According to r2SCAN, CaLaRu$_{2}$Sn$_{2}$ (space group P4mm, No. 99) has a mean interband ε2 from 800 to 2500 nm of 20.